Calculated properties

According to r2SCAN, Sc3RhC4 in Immm (remark: has imaginary modes; without LO-TO splitting) has an ω_max(Γ) of 1111 cm⁻¹.
At the HSE06+SOC level, electrons in anti-Ruddlesden-Popper Sr4Sb2O in I4/mmm shows a thermopower at 900 K for a doping level of 1e+18 cm⁻³ of -490 μV/K, a thermopower at 900 K for a doping level of 1e+19 cm⁻³ of -295 μV/K and a thermopower at 900 K for a doping level of 1e+20 cm⁻³ of -132 μV/K.
At the r2SCAN level, Sr₂InRh₃O₈ in R3m, rhombohedral (T = 300 K) shows a frequency ω at which the normalized cumulative κ_L of 100 nm grains reaches 50% of 144 cm⁻¹ and a frequency ω at which the normalized cumulative κ_L of 100 nm grains reaches 90% of 264 cm⁻¹.
According to PBEsol+SOC, ordered W₀.₇₅Mo₀.₂₅ in P4/mmm, tetragonal has a plasma frequency along the a axis of 7.2 eV and a c-axis plasma frequency of 7.2 eV.